Calculated properties

AbA-BcB-CaC-stacked MoSe2/WSe2/MoSe2 heterotrilayer (bottom layer first), stacking sequence read from the bottom up, capital letters denote anions, lattice-matched by strain
functional: LDA
remark: not checked against measurements; the LDA lacks long-range dispersion
interlayer binding energy (per interface): 12.66 meV/Å²

NH2/NH-terminated a-Si3N4 (4.3 NH2 nm⁻², 4.3 NH nm⁻²), N atom (bonded to 2 C and Zr, and to Si of the surface) of intact adsorbed ZrCp(NMe2)3, adsorbate coverage of 0.86 per nm²
functional: r²SCAN ΔSCF on r²SCAN+rVV10 geometries
remark: its lab check passed, but had no case like this; one small patch, and a learned potential made the glass; the surface is metastable, as it has a lower form; partly dissociated, with a bond stretched by over 18%; a bond of the surface opens
core-level N 1s binding energy (from the vacuum level of the adsorbate-free surface, calibrated to one measured line): 403.45 eV
core-level N 1s binding-energy shift (relative to the substrate's own line): 2.43 eV
initial-state part of the N 1s shift (relative to the substrate's own line): 2.30 eV
final-state (screening) part of the N 1s shift (relative to the substrate's own line): 0.13 eV

cleavage of the Ga–Sb bond by aqueous OH⁻ in the Ga(OH)2(H2O)-SbH2 cluster model of GaSb, hydrolysis reaction, 3 additional explicit waters, etchant concentration 1 mol/L
functional: ωB97M-V/SMD//B3LYP-D4
remark: this method missed its lab check; the change with temperature is unreliable; the metal has fewer neighbors than in many solids, so may react far more easily than its film; the metal may hold too few waters; ωB97M-V's barriers on metals are below measured ones
Gibbs energy barrier at 80 °C (largest rise from the reactants or any minimum reached first): 76.1 kJ/mol
log10 of the Eyring rate per bond in s⁻¹ (80 °C, 1 mol/L of etchant): 1.6

lithium–xenon neutral-atom pair in isolation, state: lowest found, energy reference: free atoms
functional: scalar-relativistic MP2
remark: not checked against measurements
interaction energy (0.125 Å apart): 7447.1 eV
interaction energy (0.15 Å apart): 5451.1 eV
interaction energy (0.2 Å apart): 3237.2 eV
interaction energy (0.25 Å apart): 2056.2 eV
interaction energy (0.3 Å apart): 1366.7 eV
interaction energy (0.35 Å apart): 950.9 eV

polar orthorhombic (Pca21) Hf0.5Zr0.5O2 with Ti on 18.8% of the cation sites, stress-free, one quasi-random Hf13Zr13Ti6O64 cell, uniform polarization reversal through the tetragonal structure
functional: HSE06 on r²SCAN+rVV10 geometries
remark: not checked against measurements; the tetragonal structure is distorted
switching barrier: 40.0 meV per formula unit

amorphous Al2O3 with 7.2 OH/nm², dichlorobis(cyclopentadienyl)hafnium adsorbed, slab cell with a surface area of 1.11 nm²
functional: transition-state theory on optB88-vdW//r²SCAN+rVV10
remark: not checked against measurements; one patch of a glass that a learned potential made; the slab has a lower form
Arrhenius activation energy of molecular desorption (250 °C): 1.38 eV
log10 of the rate constant of molecular desorption in s⁻¹ (150 °C): 2.0
log10 of the rate constant of molecular desorption in s⁻¹ (250 °C): 5.2
log10 of the rate constant of molecular desorption in s⁻¹ (350 °C): 7.3
log10 of the rate constant of molecular desorption in s⁻¹ (450 °C): 8.8

amorphous oxide of Ga and Zn in the atomic ratio 1:1, O atom (bonded to 3 Ga at 1.89 to 2.03 Å), melt-quench model no. 1, without defects
functional: r²SCAN with semicore states
remark: such values missed their lab check; a learned potential made the glass
quadrupole coupling C_Q of ¹⁷O: 6.12 MHz

SiC [F-43m], antiphase boundary on (110), after sliding sideways from the ideal structure, under 2% tensile biaxial strain in the plane
functional: LDA on r²SCAN geometries
remark: not checked against measurements
fault energy: 1914 mJ/m²

bare Mo(110) slab, MoCl5 adsorbed on a full inhibitor layer of pentanenitrile (bound by BuCN → C5H8N* + ½ H2; 2.6 per nm²), slab cell with a surface area of 1.54 nm²
functional: transition-state theory on optB88-vdW//r²SCAN+rVV10
remark: not checked against measurements; with estimated vibrations
Arrhenius activation energy of molecular desorption (400 °C): 1.76 eV
log10 of the rate constant of molecular desorption in s⁻¹ (250 °C): 1.1
log10 of the rate constant of molecular desorption in s⁻¹ (400 °C): 4.9
log10 of the rate constant of molecular desorption in s⁻¹ (550 °C): 7.3

Si(100)-p(2×2) (clean, buckled dimers), N atom (bonded to N, and to Si of the surface) of intact adsorbed N2O, adsorbate coverage of 0.85 per nm²
functional: r²SCAN+rVV10
remark: at best metastable, as a reacted form is lower
bond length N-N: 1.30 Å
bond length N-Si (to the surface): 1.80 Å
height above the adsorbate-free surface's top heavy atom: 1.3 Å

amorphous HfO2 with 6.7 OH/nm², pivalic acid adsorbed, slab cell with a surface area of 1.19 nm²
functional: transition-state theory on HSE06-D3(BJ)//r²SCAN+rVV10
remark: not checked against measurements; one patch of a glass that a learned potential made
Arrhenius activation energy of molecular desorption (250 °C): 1.55 eV
log10 of the rate constant of molecular desorption in s⁻¹ (150 °C): -0.4
log10 of the rate constant of molecular desorption in s⁻¹ (250 °C): 3.2
log10 of the rate constant of molecular desorption in s⁻¹ (350 °C): 5.6
log10 of the rate constant of molecular desorption in s⁻¹ (450 °C): 7.3

La-doped wurtzite Al0.67Sc0.33N with La on 2.08% of cation sites, no applied stress, one quasirandom Al31Sc16LaN48 supercell, single-domain homogeneous reversal by way of the h-BN-type structure
functional: r²SCAN+rVV10
mean travel of the anions relative to the cations: 1.060 Å
effective charge of an anion over its travel: -3.01 e

bare W(110) slab, reaction [C5H7O2]* + Hf(NMe2)4 → NMe2* + [C5H7O2]Hf(NMe2)3* (Hf(NMe2)4 = tetrakis(dimethylamido)hafnium) at a full inhibitor layer of acetylacetone (enol) (bound by Hacac → C5H7O2* + ½ H2; 2.7 per nm²), 1.48 nm² slab cell, gas phase at 10 Pa
functional: transition-state theory on rev-vdW-DF2//r²SCAN+rVV10
remark: not checked against measurements; from a constrained structure, not a true saddle; with estimated vibrations
log10 of the rate constant of the reaction from the adsorbed state in s⁻¹ (250 °C): -21.2

BBB adsorbed on Si-terminated IrSi(011) (axes b < a < c)
functional: rev-vdW-DF2
remark: this method missed its lab check
formation energy (against BH3(g) and H2(g)): -1.66 eV

free-standing (001) slab of monoclinic (P21/c) Hf0.5Zr0.5O2 with 4 cation layers, Hf and Zr on alternating planes, each surface covered with 2 H2O per 27 Å² cell
functional: r²SCAN+rVV10
remark: not checked against measurements
energy relative to the bulk monoclinic (P21/c) phase and free H2O at 0 K: -19.3 meV per cation
energy of the crystal that it was cut from relative to the bulk monoclinic (P21/c) phase: 0.4 meV per cation

the first transition state in the aqueous cleavage of the Si-Si bond of SiH2(OH)-Si(SiH3)2GeH3 (a cluster model of SiGe) by F⁻, 3 further explicit waters, etchant at 1 mol/L, associative path; at this point: Si-F forms
functional: B3LYP-D4/C-PCM
Si-Si distance (bond to the leaving group): 2.350 Å
magnitude of the imaginary frequency: 97 cm-1
Si-F distance (forming bond): 2.133 Å
angle between the forming bond and the bond to the leaving group: 83 degrees